MACE-MPA-0 (machine-learned potential) gives Al3GaN2P2 in Pm a heat of formation of -0.66 eV atom⁻¹.